Relaxed structures from a DFT study of a Ga vacancy near the interface of pseudomorphic Al0.5Ga0.5N on GaN(0001)

They can include metastable forms and reference structures, such as a clean host or a free molecule. Learned potentials proposed many of the starting structures, and made any amorphous part.

A periodic cell (Al40Ga119N160, charge +4, net moment 1 μB), relaxed in r2SCAN:
319
Lattice="12.7344 0 0 0 11.0283 0 0 0 25.6158" pbc="T T T"
N 3.167 1.826 0.732
N 6.367 1.839 0.737
N 9.533 1.83 0.68
N 12.709 1.832 0.717
N 1.562 4.595 0.678
N 4.769 4.591 0.734
N 7.934 4.584 0.693
N 11.121 4.59 0.721
N 3.181 7.337 0.74
N 6.345 7.333 0.698
N 9.535 7.344 0.726
N 12.713 7.343 0.677
N 1.58 10.084 0.724
N 4.765 10.085 0.685
N 7.945 10.098 0.73
N 11.125 10.099 0.678
Ga 1.54 0.887 1.264
Ga 4.796 0.884 1.259
Ga 7.961 0.906 1.324
Ga 11.111 0.903 1.305
Ga 3.158 3.707 1.251
Ga 6.356 3.676 1.341
Ga 9.527 3.665 1.311
Ga 12.707 3.673 1.306
Ga 1.566 6.437 1.305
Ga 7.943 6.422 1.32
Ga 11.127 6.428 1.323
Ga 3.177 9.174 1.325
Ga 6.359 9.165 1.32
Ga 9.542 9.181 1.326
Ga 12.703 9.172 1.308
Ga 4.769 6.42 1.353
N 1.555 0.893 3.298
N 4.777 0.896 3.304
N 7.946 0.902 3.299
N 11.122 0.907 3.284
N 3.143 3.674 3.298
N 6.327 3.67 3.344
N 9.521 3.666 3.29
N 12.704 3.664 3.279
N 1.575 6.432 3.282
N 7.94 6.422 3.297
N 11.127 6.425 3.296
N 3.176 9.172 3.306
N 6.349 9.162 3.303
N 9.539 9.18 3.297
N 12.716 9.181 3.288
N 4.753 6.376 3.363
Ga 3.162 1.818 3.48
Ga 6.377 1.827 3.898
Ga 9.536 1.832 3.898
Ga 12.695 1.838 3.877
Ga 4.722 4.538 3.95
Ga 1.545 4.596 3.865
Ga 7.945 4.594 3.91
Ga 11.112 4.591 3.898
Ga 3.165 7.332 3.919
Ga 6.354 7.322 3.925
Ga 9.536 7.343 3.91
Ga 12.712 7.343 3.901
Ga 1.575 10.073 3.887
Ga 4.767 10.075 3.901
Ga 7.949 10.087 3.906
Ga 11.124 10.1 3.906
N 1.378 4.717 5.796
N 6.393 1.838 5.875
N 9.544 1.847 5.87
N 12.714 1.849 5.858
N 7.94 4.598 5.881
N 11.119 4.594 5.873
N 3.183 7.35 5.897
N 6.337 7.299 5.897
N 9.539 7.346 5.881
N 12.72 7.354 5.875
N 1.599 10.098 5.867
N 4.767 10.095 5.877
N 7.949 10.09 5.88
N 11.135 10.112 5.878
N 4.621 4.464 6.101
Ga 8.016 0.886 6.523
Ga 11.089 0.909 6.518
Ga 9.546 3.677 6.518
Ga 12.687 3.669 6.521
Ga 7.963 6.432 6.534
Ga 11.126 6.431 6.514
Ga 1.585 6.48 6.524
Ga 6.396 9.133 6.526
Ga 3.182 9.185 6.543
Ga 9.548 9.175 6.52
Ga 12.691 9.162 6.516
Ga 1.286 0.756 6.605
Ga 5.08 0.751 6.623
Ga 6.468 3.629 6.582
Ga 4.745 6.463 6.597
N 3.789 3.557 6.745
N 3.604 3.63 8.01
N 1.6 0.946 8.448
N 4.814 0.91 8.473
N 7.976 0.926 8.471
N 11.159 0.935 8.464
N 0.007 3.678 8.465
N 6.433 3.679 8.495
N 9.567 3.679 8.467
N 7.974 6.446 8.482
N 11.157 6.445 8.472
N 1.61 6.468 8.469
N 4.798 6.497 8.516
N 0.013 9.221 8.463
N 3.191 9.205 8.483
N 6.383 9.208 8.47
N 9.563 9.203 8.473
Ga 3.215 1.81 9.039
Ga 9.565 1.849 9.135
Ga 8.015 4.625 9.15
Ga 11.11 4.62 9.135
Ga 4.915 4.693 9.129
Ga 9.562 7.372 9.133
Ga 12.711 7.404 9.133
Ga 7.979 10.118 9.136
Ga 11.142 10.127 9.129
Ga 6.421 1.85 9.168
Ga 12.716 1.857 9.156
Ga 1.357 4.76 9.198
Ga 3.196 7.379 9.167
Ga 6.415 7.391 9.153
Ga 1.604 10.096 9.151
Ga 4.794 10.079 9.157
N 3.197 1.884 10.967
N 4.781 4.609 11.037
N 0.006 1.851 11.073
N 6.379 1.85 11.082
N 9.564 1.852 11.069
N 1.605 4.614 11.051
N 7.976 4.613 11.077
N 11.153 4.607 11.07
N 0.014 7.371 11.065
N 3.189 7.372 11.09
N 6.383 7.372 11.082
N 9.561 7.364 11.074
N 1.601 10.132 11.072
N 4.785 10.128 11.075
N 7.966 10.121 11.074
N 11.155 10.125 11.065
Ga 1.608 0.946 11.706
Ga 4.781 0.94 11.718
Ga 7.978 0.926 11.734
Ga 11.143 0.924 11.741
Ga 3.202 3.691 11.712
Ga 6.387 3.692 11.726
Ga 9.559 3.684 11.745
Ga 12.727 3.68 11.74
Ga 4.79 6.458 11.729
Ga 7.974 6.45 11.746
Ga 11.15 6.451 11.729
Ga 0.002 9.211 11.741
Ga 3.194 9.213 11.739
Ga 6.382 9.207 11.749
Ga 9.561 9.203 11.726
Ga 1.6 6.473 11.755
N 1.638 0.956 13.637
N 4.742 0.92 13.662
N 7.997 0.95 13.664
N 11.12 0.913 13.683
N 0.04 3.707 13.658
N 3.158 3.67 13.652
N 6.402 3.709 13.654
N 9.528 3.669 13.687
N 1.567 6.425 13.685
N 7.935 6.428 13.689
N 4.812 6.46 13.657
N 11.182 6.463 13.66
N 3.22 9.222 13.665
N 6.34 9.187 13.689
N 9.589 9.221 13.66
N 12.712 9.186 13.682
Ga 0.01 1.848 14.295
Al 9.557 1.849 14.287
Al 3.189 1.853 14.278
Ga 6.373 1.851 14.292
Al 1.599 4.605 14.282
Ga 4.782 4.607 14.296
Al 7.965 4.608 14.284
Ga 11.148 4.611 14.302
Al 0.003 7.365 14.287
Ga 3.194 7.366 14.302
Al 6.374 7.364 14.285
Ga 9.559 7.366 14.3
Ga 1.599 10.127 14.295
Al 4.78 10.126 14.282
Ga 7.968 10.121 14.302
Al 11.147 10.12 14.285
N 3.152 1.83 16.16
N 9.52 1.826 16.169
N 0.035 1.863 16.237
N 6.396 1.863 16.236
N 1.564 4.582 16.162
N 4.804 4.619 16.237
N 7.926 4.582 16.167
N 11.176 4.62 16.242
N 6.334 7.341 16.168
N 12.705 7.341 16.168
N 3.215 7.378 16.242
N 9.583 7.377 16.243
N 1.624 10.139 16.238
N 4.744 10.103 16.164
N 7.99 10.134 16.244
N 11.112 10.098 16.168
Al 1.6 0.931 16.818
Ga 4.768 0.923 16.823
Al 7.964 0.929 16.816
Ga 11.137 0.921 16.822
Al 0.008 3.686 16.816
Ga 3.177 3.678 16.825
Al 6.373 3.685 16.816
Ga 9.543 3.678 16.822
Ga 1.585 6.435 16.823
Al 4.782 6.443 16.817
Ga 7.952 6.435 16.822
Al 11.149 6.444 16.818
Al 3.19 9.204 16.816
Ga 6.359 9.194 16.822
Al 9.557 9.2 16.818
Ga 12.729 9.194 16.822
N 1.626 0.944 18.706
N 7.989 0.943 18.705
N 0.034 3.699 18.705
N 6.398 3.699 18.705
N 4.807 6.455 18.705
N 11.175 6.457 18.705
N 3.216 9.215 18.705
N 9.583 9.214 18.705
N 4.74 0.905 18.776
N 11.11 0.905 18.774
N 3.15 3.66 18.777
N 9.516 3.661 18.774
N 1.559 6.417 18.774
N 7.924 6.418 18.773
N 6.331 9.175 18.775
N 12.702 9.176 18.774
Ga 0.006 1.845 19.345
Al 3.177 1.838 19.348
Ga 6.371 1.845 19.345
Al 9.543 1.839 19.341
Al 1.585 4.595 19.345
Ga 4.78 4.602 19.346
Al 7.951 4.596 19.342
Ga 11.147 4.602 19.342
Ga 3.189 7.36 19.342
Al 6.36 7.352 19.342
Ga 9.555 7.359 19.343
Al 12.727 7.352 19.341
Ga 1.597 10.117 19.345
Al 4.768 10.11 19.345
Ga 7.963 10.117 19.342
Al 11.135 10.109 19.341
N 3.143 1.817 21.245
N 9.507 1.817 21.235
N 1.552 4.573 21.241
N 7.916 4.574 21.236
N 6.325 7.33 21.236
N 12.693 7.33 21.235
N 4.734 10.089 21.242
N 11.1 10.087 21.234
N 0.026 1.854 21.309
N 6.39 1.854 21.311
N 4.799 4.611 21.311
N 11.166 4.612 21.304
N 3.209 7.369 21.306
N 9.573 7.368 21.305
N 1.618 10.127 21.31
N 7.983 10.126 21.306
Al 1.59 0.919 21.869
Ga 4.761 0.912 21.869
Al 7.956 0.918 21.864
Ga 11.124 0.911 21.857
Ga 3.169 3.67 21.867
Al 6.365 3.678 21.865
Ga 9.533 3.67 21.86
Al 12.729 3.678 21.862
Ga 1.577 6.43 21.86
Al 4.774 6.435 21.864
Ga 7.943 6.426 21.864
Al 11.138 6.434 21.862
Al 3.182 9.189 21.865
Ga 6.354 9.181 21.863
Al 9.547 9.19 21.863
Ga 12.717 9.183 21.858
N 1.619 0.934 23.781
N 7.983 0.933 23.769
N 11.094 0.893 23.826
N 3.139 3.65 23.849
N 0.021 3.694 23.765
N 6.393 3.692 23.77
N 9.502 3.652 23.831
N 1.549 6.412 23.832
N 4.802 6.448 23.77
N 7.912 6.407 23.835
N 11.165 6.45 23.764
N 3.211 9.201 23.771
N 6.324 9.16 23.834
N 9.574 9.205 23.766
N 12.688 9.165 23.827
N 4.732 0.894 23.851
Al 3.171 1.83 24.391
Ga 6.37 1.84 24.371
Al 9.536 1.832 24.383
Ga 12.717 1.837 24.358
Al 1.57 4.594 24.375
Ga 4.777 4.597 24.369
Al 7.945 4.59 24.391
Ga 11.129 4.596 24.369
Ga 3.181 7.344 24.378
Al 6.354 7.342 24.394
Ga 9.543 7.35 24.374
Al 12.717 7.346 24.381
Ga 1.584 10.094 24.363
Al 4.766 10.092 24.382
Ga 7.954 10.103 24.375
Al 11.127 10.101 24.381

A periodic cell (Al40Ga119N160, net moment 1 μB), relaxed in r2SCAN:
319
Lattice="12.7344 0 0 0 11.0283 0 0 0 25.6158" pbc="T T T"
N -0.001 1.84 0.722
N 3.181 1.838 0.676
N 6.37 1.839 0.722
N 9.548 1.838 0.682
N 1.588 4.596 0.676
N 4.777 4.598 0.722
N 7.957 4.595 0.681
N 11.143 4.597 0.726
N 3.184 7.357 0.723
N 6.366 7.353 0.681
N 9.552 7.353 0.729
N 12.731 7.352 0.681
N 1.592 10.111 0.725
N 4.773 10.109 0.68
N 7.96 10.111 0.728
N 11.14 10.108 0.682
Ga 1.595 0.924 1.345
Ga 4.77 0.918 1.333
Ga 7.963 0.923 1.35
Ga 11.136 0.917 1.338
Ga 0.005 3.679 1.347
Ga 3.177 3.675 1.328
Ga 6.372 3.679 1.345
Ga 9.545 3.674 1.339
Ga 1.587 6.432 1.336
Ga 4.778 6.439 1.346
Ga 7.952 6.43 1.34
Ga 6.36 9.188 1.339
Ga 12.729 9.188 1.339
Ga 11.148 6.436 1.352
Ga 3.188 9.196 1.351
Ga 9.555 9.193 1.351
N 1.589 0.924 3.295
N 4.775 0.922 3.288
N 7.96 0.919 3.304
N 11.138 0.917 3.297
N 0.002 3.675 3.296
N 3.18 3.677 3.285
N 6.367 3.675 3.296
N 9.548 3.676 3.299
N 1.593 6.435 3.289
N 4.772 6.438 3.296
N 7.953 6.431 3.3
N 11.145 6.433 3.307
N 3.184 9.198 3.306
N 6.362 9.19 3.299
N 9.551 9.189 3.306
N 12.732 9.19 3.299
Ga 6.365 1.839 3.929
Ga 9.551 1.838 3.935
Ga 12.733 1.839 3.929
Ga 3.183 1.854 3.93
Ga 1.602 4.591 3.942
Ga 4.762 4.59 3.926
Ga 7.954 4.593 3.937
Ga 11.147 4.592 3.934
Ga 9.549 7.349 3.933
Ga 0.006 7.35 3.938
Ga 3.181 7.356 3.93
Ga 6.361 7.351 3.937
Ga 1.59 10.117 3.933
Ga 4.774 10.118 3.937
Ga 7.957 10.108 3.932
Ga 11.143 10.108 3.935
N 3.183 1.678 5.835
N 1.469 4.669 5.844
N 4.916 4.679 5.833
N 6.377 1.833 5.891
N 9.55 1.835 5.893
N 12.722 1.834 5.891
N 7.963 4.59 5.895
N 11.136 4.59 5.894
N 9.549 7.348 5.893
N 3.181 7.369 5.891
N 6.366 7.36 5.896
N 12.732 7.359 5.896
N 1.582 10.111 5.894
N 4.781 10.112 5.896
N 7.961 10.108 5.892
N 11.137 10.108 5.894
Ga 1.574 0.932 6.532
Ga 4.791 0.933 6.534
Ga 7.963 0.915 6.526
Ga 11.138 0.916 6.526
Ga 0.01 3.663 6.529
Ga 6.364 3.658 6.533
Ga 9.552 3.67 6.526
Ga 1.607 6.435 6.529
Ga 4.756 6.445 6.532
Ga 7.954 6.429 6.522
Ga 11.145 6.428 6.521
Ga 3.18 9.204 6.523
Ga 6.37 9.194 6.526
Ga 9.549 9.185 6.525
Ga 12.729 9.192 6.526
N 1.581 0.915 8.489
N 4.783 0.915 8.487
N 7.958 0.919 8.488
N 11.14 0.919 8.485
N 6.373 3.672 8.489
N 9.549 3.673 8.484
N 12.724 3.672 8.488
N 1.589 6.445 8.486
N 4.774 6.445 8.488
N 7.957 6.432 8.482
N 11.14 6.432 8.484
N 3.182 9.193 8.487
N 6.37 9.193 8.484
N 9.549 9.19 8.486
N 12.729 9.193 8.484
N 3.182 3.677 8.752
Ga 3.183 1.788 9.118
Ga 6.368 1.836 9.128
Ga 9.55 1.837 9.119
Ga 12.728 1.837 9.126
Ga 1.547 4.623 9.115
Ga 4.817 4.622 9.12
Ga 7.966 4.596 9.117
Ga 11.133 4.595 9.118
Ga 3.18 7.356 9.125
Ga 6.373 7.359 9.116
Ga 9.548 7.351 9.117
Ga 12.727 7.359 9.115
Ga 1.585 10.103 9.12
Ga 4.779 10.104 9.117
Ga 7.959 10.11 9.121
Ga 11.139 10.111 9.118
N 3.184 1.83 11.081
N 6.364 1.837 11.084
N 9.551 1.84 11.075
N 12.729 1.837 11.083
N 1.584 4.602 11.08
N 4.78 4.599 11.086
N 7.961 4.597 11.073
N 11.137 4.594 11.078
N 3.179 7.353 11.082
N 6.369 7.355 11.073
N 9.547 7.351 11.077
N 12.733 7.355 11.072
N 1.586 10.107 11.079
N 4.777 10.109 11.074
N 7.956 10.108 11.08
N 11.142 10.111 11.074
Ga 1.586 0.917 11.711
Ga 4.777 0.914 11.722
Ga 7.961 0.919 11.709
Ga 11.137 0.917 11.719
Ga 3.18 3.676 11.71
Ga 6.373 3.676 11.711
Ga 9.547 3.675 11.718
Ga 12.728 3.676 11.71
Ga 1.586 6.439 11.72
Ga 4.777 6.441 11.71
Ga 7.956 6.433 11.717
Ga 11.141 6.434 11.706
Ga 3.183 9.194 11.708
Ga 6.366 9.19 11.718
Ga 9.55 9.19 11.707
Ga 12.729 9.189 11.718
N 1.621 0.938 13.662
N 4.744 0.901 13.686
N 7.99 0.938 13.661
N 11.11 0.901 13.685
N 0.029 3.695 13.662
N 3.151 3.659 13.678
N 6.398 3.695 13.662
N 9.518 3.659 13.684
N 1.559 6.417 13.685
N 7.926 6.416 13.683
N 4.806 6.453 13.662
N 11.173 6.452 13.659
N 3.214 9.21 13.661
N 6.335 9.173 13.684
N 9.581 9.209 13.66
N 12.701 9.173 13.684
Ga -0.001 1.839 14.279
Al 3.182 1.839 14.264
Ga 6.368 1.839 14.28
Al 9.55 1.839 14.267
Al 1.591 4.596 14.264
Ga 4.775 4.596 14.277
Al 7.959 4.596 14.267
Ga 11.142 4.597 14.279
Ga 3.183 7.355 14.279
Al 6.367 7.353 14.267
Ga 9.551 7.354 14.278
Al 12.732 7.353 14.266
Ga 1.591 10.11 14.279
Al 4.775 10.109 14.267
Ga 7.96 10.11 14.278
Al 11.141 10.11 14.266
N 3.149 1.82 16.159
N 9.517 1.82 16.161
N 0.028 1.856 16.236
N 6.396 1.856 16.236
N 1.558 4.577 16.159
N 4.804 4.613 16.234
N 7.925 4.577 16.161
N 11.171 4.613 16.236
N 6.333 7.334 16.16
N 12.7 7.334 16.16
N 3.212 7.37 16.236
N 9.579 7.37 16.235
N 1.62 10.127 16.236
N 4.741 10.091 16.161
N 7.988 10.127 16.236
N 11.108 10.091 16.16
Al 1.595 0.923 16.801
Ga 4.766 0.915 16.806
Al 7.962 0.922 16.802
Ga 11.133 0.915 16.806
Al 0.003 3.68 16.801
Ga 3.174 3.672 16.805
Al 6.37 3.68 16.801
Ga 9.542 3.672 16.806
Ga 1.582 6.429 16.805
Al 4.779 6.437 16.801
Ga 7.95 6.429 16.806
Al 11.146 6.437 16.802
Al 3.187 9.194 16.802
Ga 6.358 9.186 16.806
Al 9.554 9.193 16.802
Ga 12.725 9.186 16.806
N 1.626 0.94 18.694
N 7.993 0.94 18.694
N 0.034 3.697 18.694
N 6.401 3.697 18.694
N 4.809 6.454 18.694
N 11.176 6.454 18.694
N 3.217 9.211 18.694
N 9.585 9.211 18.694
N 4.742 0.901 18.764
N 11.109 0.901 18.764
N 3.15 3.659 18.763
N 9.518 3.658 18.764
N 1.558 6.415 18.764
N 7.926 6.416 18.764
N 6.334 9.172 18.764
N 12.701 9.172 18.764
Ga 0.006 1.843 19.335
Al 3.178 1.836 19.334
Ga 6.374 1.843 19.335
Al 9.545 1.836 19.334
Al 1.586 4.593 19.334
Ga 4.782 4.601 19.335
Al 7.954 4.593 19.334
Ga 11.149 4.601 19.335
Ga 3.19 7.357 19.335
Al 6.362 7.35 19.334
Ga 9.557 7.358 19.336
Al 12.729 7.35 19.334
Ga 1.598 10.114 19.335
Al 4.77 10.107 19.334
Ga 7.966 10.114 19.336
Al 11.137 10.107 19.334
N 3.147 1.818 21.224
N 9.514 1.818 21.225
N 1.555 4.576 21.224
N 7.923 4.576 21.225
N 6.331 7.333 21.225
N 12.697 7.332 21.225
N 4.739 10.089 21.224
N 11.106 10.089 21.225
N 0.03 1.857 21.295
N 6.398 1.857 21.295
N 4.806 4.614 21.295
N 11.173 4.614 21.295
N 3.214 7.371 21.294
N 9.581 7.371 21.296
N 1.622 10.128 21.294
N 7.99 10.128 21.296
Al 1.595 0.922 21.865
Ga 4.766 0.915 21.864
Al 7.963 0.922 21.866
Ga 11.132 0.914 21.865
Al 0.003 3.68 21.866
Ga 3.174 3.672 21.864
Al 6.371 3.68 21.866
Ga 9.541 3.672 21.866
Ga 1.582 6.429 21.864
Al 4.779 6.437 21.866
Ga 7.949 6.429 21.866
Al 11.146 6.437 21.867
Al 3.187 9.194 21.865
Ga 6.357 9.186 21.865
Al 9.554 9.194 21.867
Ga 12.724 9.186 21.866
N 1.627 0.941 23.758
N 4.74 0.9 23.821
N 7.995 0.94 23.76
N 11.107 0.899 23.823
N 0.034 3.698 23.759
N 3.148 3.658 23.821
N 6.403 3.698 23.759
N 9.516 3.657 23.823
N 1.556 6.415 23.822
N 7.924 6.414 23.823
N 4.811 6.456 23.759
N 11.177 6.455 23.76
N 3.219 9.213 23.758
N 6.332 9.171 23.823
N 9.586 9.211 23.761
N 12.699 9.171 23.823
Ga 0.004 1.842 24.389
Al 3.18 1.837 24.396
Ga 6.372 1.842 24.389
Al 9.547 1.837 24.4
Al 1.587 4.595 24.396
Ga 4.78 4.6 24.388
Al 7.956 4.595 24.399
Ga 11.146 4.599 24.392
Ga 3.188 7.357 24.389
Al 6.364 7.352 24.399
Ga 9.555 7.356 24.393
Al 12.73 7.352 24.399
Ga 1.596 10.113 24.391
Al 4.772 10.108 24.398
Ga 7.963 10.113 24.392
Al 11.139 10.108 24.4

A periodic cell (Al40Ga119N160, charge +3), relaxed in r2SCAN:
319
Lattice="12.7344 0 0 0 11.0283 0 0 0 25.6158" pbc="T T T"
N 3.165 1.829 0.726
N 6.363 1.84 0.739
N 9.531 1.831 0.681
N 12.709 1.835 0.718
N 1.562 4.596 0.672
N 4.766 4.591 0.733
N 7.932 4.583 0.696
N 11.122 4.59 0.722
N 3.179 7.336 0.74
N 6.343 7.333 0.701
N 9.535 7.344 0.728
N 12.714 7.342 0.678
N 1.579 10.085 0.725
N 4.763 10.087 0.688
N 7.944 10.099 0.732
N 11.124 10.1 0.679
Ga 1.541 0.89 1.274
Ga 4.789 0.888 1.27
Ga 7.959 0.908 1.332
Ga 11.113 0.905 1.313
Ga 3.152 3.71 1.274
Ga 9.529 3.667 1.322
Ga 12.713 3.678 1.329
Ga 1.565 6.429 1.327
Ga 7.942 6.422 1.329
Ga 11.13 6.427 1.335
Ga 3.174 9.172 1.333
Ga 6.356 9.166 1.328
Ga 9.542 9.181 1.334
Ga 12.703 9.17 1.318
Ga 6.351 3.679 1.353
Ga 4.765 6.417 1.365
N 1.554 0.895 3.299
N 4.771 0.898 3.309
N 7.943 0.903 3.302
N 11.12 0.907 3.286
N 3.137 3.678 3.29
N 9.52 3.668 3.293
N 12.708 3.667 3.283
N 1.574 6.427 3.285
N 7.938 6.422 3.301
N 11.127 6.426 3.299
N 3.174 9.172 3.308
N 6.345 9.162 3.306
N 9.538 9.18 3.301
N 12.714 9.181 3.291
N 6.322 3.672 3.35
N 4.75 6.373 3.366
Ga 3.156 1.831 3.501
Ga 6.372 1.83 3.905
Ga 9.535 1.834 3.905
Ga 12.694 1.846 3.888
Ga 7.942 4.593 3.921
Ga 11.12 4.589 3.917
Ga 3.156 7.327 3.929
Ga 6.348 7.319 3.933
Ga 9.537 7.341 3.918
Ga 12.718 7.338 3.919
Ga 1.573 10.075 3.894
Ga 4.761 10.076 3.909
Ga 7.947 10.087 3.913
Ga 11.125 10.101 3.915
Ga 4.705 4.533 3.973
Ga 1.539 4.599 3.974
N 6.39 1.836 5.88
N 9.537 1.847 5.873
N 12.704 1.855 5.86
N 1.516 4.634 5.854
N 7.932 4.596 5.888
N 11.111 4.589 5.881
N 3.173 7.348 5.899
N 6.33 7.297 5.902
N 9.536 7.346 5.886
N 12.721 7.365 5.883
N 1.598 10.107 5.87
N 4.761 10.097 5.882
N 7.944 10.089 5.884
N 11.131 10.12 5.884
N 4.63 4.456 6.118
Ga 8.011 0.887 6.526
Ga 11.093 0.922 6.517
Ga 0.025 3.718 6.486
Ga 9.55 3.682 6.518
Ga 1.577 6.39 6.487
Ga 7.96 6.43 6.535
Ga 11.136 6.426 6.506
Ga 6.388 9.131 6.527
Ga 3.171 9.173 6.541
Ga 9.55 9.176 6.52
Ga 12.692 9.16 6.514
Ga 1.284 0.772 6.6
Ga 5.066 0.758 6.623
Ga 6.449 3.635 6.585
Ga 4.726 6.45 6.591
N 3.765 3.55 6.762
N 3.601 3.627 8.04
N 1.603 0.949 8.447
N 4.816 0.907 8.477
N 7.976 0.925 8.475
N 11.158 0.936 8.467
N 0.009 3.681 8.461
N 6.439 3.679 8.505
N 9.569 3.679 8.472
N 7.975 6.446 8.485
N 11.157 6.447 8.472
N 1.609 6.468 8.463
N 4.798 6.496 8.517
N 0.013 9.223 8.466
N 3.191 9.206 8.484
N 6.383 9.207 8.473
N 9.563 9.203 8.475
Ga 3.218 1.826 9.029
Ga 9.567 1.85 9.131
Ga 12.718 1.867 9.142
Ga 8.019 4.623 9.147
Ga 11.124 4.617 9.121
Ga 4.912 4.689 9.124
Ga 6.411 7.387 9.148
Ga 9.566 7.37 9.127
Ga 12.721 7.397 9.118
Ga 1.604 10.101 9.143
Ga 7.979 10.117 9.132
Ga 11.145 10.128 9.124
Ga 6.42 1.851 9.165
Ga 1.385 4.747 9.166
Ga 3.188 7.374 9.153
Ga 4.792 10.079 9.152
N 3.199 1.883 10.966
N 1.611 4.612 11.039
N 4.784 4.609 11.039
N 6.379 1.85 11.084
N 0.008 1.851 11.068
N 9.564 1.852 11.07
N 7.978 4.614 11.08
N 11.155 4.608 11.067
N 0.015 7.372 11.061
N 3.19 7.372 11.085
N 6.384 7.372 11.082
N 9.561 7.365 11.073
N 1.602 10.132 11.07
N 4.786 10.127 11.075
N 7.966 10.121 11.075
N 11.155 10.125 11.065
Ga 1.61 0.947 11.696
Ga 4.78 0.94 11.712
Ga 7.979 0.926 11.729
Ga 11.146 0.925 11.733
Ga 3.202 3.692 11.705
Ga 6.388 3.693 11.721
Ga 9.563 3.686 11.738
Ga 12.733 3.683 11.724
Ga 1.6 6.468 11.739
Ga 4.789 6.458 11.72
Ga 7.975 6.451 11.74
Ga 11.153 6.451 11.718
Ga 0.003 9.209 11.731
Ga 3.194 9.211 11.731
Ga 6.381 9.207 11.743
Ga 9.563 9.203 11.72
N 1.639 0.957 13.633
N 4.742 0.919 13.661
N 7.997 0.949 13.663
N 11.121 0.914 13.681
N 0.042 3.708 13.651
N 3.159 3.67 13.651
N 6.403 3.709 13.653
N 9.529 3.67 13.685
N 1.567 6.424 13.678
N 7.936 6.428 13.688
N 4.813 6.461 13.654
N 11.183 6.464 13.656
N 3.22 9.222 13.661
N 6.341 9.187 13.688
N 9.589 9.221 13.659
N 12.712 9.186 13.679
Ga 0.011 1.849 14.286
Al 9.558 1.849 14.281
Al 3.19 1.853 14.272
Ga 6.373 1.851 14.286
Al 1.6 4.606 14.274
Ga 4.783 4.608 14.289
Al 7.966 4.608 14.279
Ga 11.15 4.611 14.293
Al 0.004 7.365 14.278
Ga 3.193 7.365 14.293
Al 6.374 7.364 14.28
Ga 9.56 7.366 14.293
Ga 1.6 10.127 14.287
Al 4.78 10.125 14.276
Ga 7.968 10.121 14.296
Al 11.149 10.12 14.278
N 3.152 1.83 16.156
N 9.521 1.826 16.166
N 0.035 1.863 16.232
N 6.396 1.863 16.233
N 1.564 4.583 16.157
N 4.804 4.619 16.234
N 7.927 4.583 16.164
N 11.177 4.62 16.238
N 6.334 7.341 16.164
N 12.705 7.342 16.162
N 3.215 7.378 16.237
N 9.583 7.377 16.239
N 1.624 10.139 16.233
N 4.744 10.103 16.161
N 7.99 10.134 16.241
N 11.112 10.098 16.164
Al 1.599 0.931 16.812
Ga 4.768 0.924 16.818
Al 7.964 0.929 16.812
Ga 11.137 0.922 16.816
Al 0.008 3.686 16.811
Ga 3.177 3.679 16.82
Al 6.373 3.686 16.811
Ga 9.544 3.679 16.817
Ga 1.585 6.436 16.817
Al 4.781 6.443 16.812
Ga 7.952 6.436 16.817
Al 11.149 6.444 16.812
Al 3.19 9.204 16.81
Ga 6.359 9.194 16.818
Al 9.557 9.2 16.813
Ga 12.729 9.195 16.816
N 1.626 0.944 18.701
N 7.989 0.944 18.701
N 0.034 3.7 18.7
N 6.398 3.7 18.701
N 4.807 6.456 18.701
N 11.175 6.457 18.7
N 3.216 9.215 18.7
N 9.582 9.214 18.702
N 4.74 0.905 18.772
N 11.109 0.905 18.77
N 3.149 3.66 18.772
N 9.516 3.662 18.77
N 1.558 6.417 18.769
N 7.924 6.418 18.77
N 6.331 9.176 18.772
N 12.702 9.176 18.77
Ga 0.005 1.846 19.342
Al 3.176 1.839 19.345
Ga 6.371 1.846 19.344
Al 9.542 1.839 19.339
Al 1.585 4.596 19.342
Ga 4.78 4.603 19.343
Al 7.951 4.596 19.34
Ga 11.147 4.603 19.339
Ga 3.189 7.36 19.34
Al 6.359 7.353 19.34
Ga 9.555 7.36 19.341
Al 12.727 7.353 19.338
Ga 1.597 10.118 19.342
Al 4.768 10.11 19.343
Ga 7.963 10.117 19.341
Al 11.135 10.11 19.339
N 3.142 1.817 21.241
N 9.507 1.817 21.233
N 1.551 4.574 21.236
N 7.915 4.575 21.233
N 6.325 7.331 21.234
N 12.692 7.331 21.231
N 4.734 10.09 21.239
N 11.099 10.088 21.231
N 0.025 1.855 21.305
N 6.39 1.855 21.308
N 4.798 4.612 21.307
N 11.165 4.612 21.301
N 3.209 7.37 21.302
N 9.573 7.369 21.303
N 1.617 10.127 21.306
N 7.982 10.126 21.304
Al 1.589 0.92 21.87
Ga 4.76 0.913 21.87
Al 7.955 0.919 21.866
Ga 11.124 0.912 21.859
Ga 3.168 3.67 21.868
Al 6.365 3.678 21.867
Ga 9.533 3.671 21.863
Al 12.729 3.679 21.862
Ga 1.576 6.43 21.862
Al 4.772 6.436 21.866
Ga 7.942 6.427 21.867
Al 11.138 6.435 21.863
Al 3.181 9.19 21.866
Ga 6.353 9.182 21.865
Al 9.546 9.191 21.865
Ga 12.716 9.184 21.86
N 1.618 0.935 23.778
N 4.731 0.895 23.848
N 7.982 0.934 23.769
N 11.094 0.894 23.825
N 0.02 3.694 23.762
N 3.138 3.651 23.843
N 6.392 3.693 23.769
N 9.501 3.653 23.83
N 1.548 6.413 23.828
N 4.801 6.449 23.768
N 7.911 6.408 23.835
N 11.165 6.45 23.762
N 3.21 9.201 23.77
N 6.323 9.161 23.834
N 9.574 9.206 23.765
N 12.687 9.165 23.826
Al 3.169 1.832 24.397
Ga 6.368 1.841 24.379
Al 9.536 1.833 24.388
Ga 12.718 1.84 24.367
Al 1.57 4.595 24.381
Ga 4.774 4.597 24.377
Al 7.944 4.589 24.398
Ga 11.13 4.596 24.377
Ga 3.179 7.344 24.387
Al 6.352 7.341 24.4
Ga 9.543 7.35 24.381
Al 12.717 7.345 24.388
Ga 1.583 10.096 24.37
Al 4.764 10.094 24.387
Ga 7.953 10.104 24.382
Al 11.126 10.102 24.387
